With r²SCAN+rVV10, we obtain for AlGe8Sb (space group Pmn21) a bulk modulus of 68 GPa. Calculations on MoNaO2 (space group P-1) (temperature: 300) with DFT (r2SCAN) yield a lattice thermal conductivity along c at 300 K by the Boltzmann equation in r2SCAN of 6.85 W/(m K).